Simulation summary

Calculations on a (11-20)-oriented rhombohedral ZrNaS2 surface in R-3m (9.1 Å film) with hybrid DFT (HSE06) yield a work function of 3.0 eV. With DFT (PBEsol), we obtain for a neutral Pt vacancy defect (next to 2 Ag and 10 Pt) in hexagonal Ag3Pt13 in P-6m2 (48-atom cell, Pt-rich) a defect formation energy of 1.2 eV.